Computed values

Formula & Functional & Minimum adsorbate–surface Mo–Si distance [angstrom] & Shortest Mo_ads–Mo_surf distance [angstrom] & Minimum adsorbate–surface C–Si distance [angstrom] & Minimum adsorbate–surface N–Si distance [angstrom] & d_max(Mo-N) within the adsorbate [angstrom] & d_max(C-N) within the adsorbate [angstrom] \\
\hline
Mo((CH3)3CN)2(CH3NCH2)(N(CH3)2) adsorbed on Si-terminated tetragonal MoSi2(112) & rev-vdW-DF2 & 2.99 & 3.15 & 1.98 & 1.85 & 2.28 & 1.50 \\